Simulation summary

Compound; Case; Theory; Remark; Shortest edge of the pseudocubic cell [Å]; Middle edge of the pseudocubic cell [Å]; Longest edge of the pseudocubic cell [Å]
Gd-substituted Pbca HfO₂ (antipolar orthorhombic), Gd/(all cations) = 6.25%, compensating O vacancy site fraction = 1.56%; polar-phase (111) in-plane lattice, ε∥ = -3%, this phase in its lowest-energy epitaxial orientation, single quasirandom Hf₃₀Gd₂O₆₃ supercell; r2SCAN+rVV10; not checked against measurements; 4.978; 5.024; 5.170